{"compound": "gallium antimonide", "space_group": "P4/mmm, tetragonal", "system": "under 1.5 GPa", "method": "GGA-PBEsol", "volume [Å³/atom]": 22.5}
{"compound": "Al2B2N3Sb", "space_group": "Amm2, orthorhombic", "method": "MACE-MPA-0 (machine-learned potential)", "remark": "doubtful: it relaxed to a cell whose proportions differ from the given one's by over 8%", "volume [Å³/atom]": 15.0}
{"compound": "K3TaNb2O9", "space_group": "Cmmm, orthorhombic", "system": "(001)-plane biaxial strain: -0.8%", "method": "GGA-PBEsol", "volume [Å³/atom]": 12.5}
{"compound": "TiVO4", "space_group": "Cm, monoclinic", "method": "GGA-PBE", "volume [Å³/atom]": 11.9}
{"compound": "CdHgZn3S5", "space_group": "R3m", "system": "-1.6% biaxial strain in the (0001) plane", "method": "WC", "volume [Å³/atom]": 21.3}
{"compound": "Al5NP3As", "space_group": "Cm, monoclinic", "method": "GFN1-xTB (tight binding)", "volume [Å³/atom]": 19.4}
{"compound": "RuAl3", "space_group": "P42/mnm, tetragonal", "method": "r²SCAN", "volume [Å³/atom]": 17.2}
{"compound": "CdHgSSe", "space_group": "P3m1, trigonal", "method": "MACE-MPA-0 (machine-learned potential)", "volume [Å³/atom]": 28.6}